1. In3TiCu2O6 [C2/m]: r²SCAN (remark: doubtful: the result may have an error that comes from the set-up or the analysis) largest spin moment on one atom 0.534 μB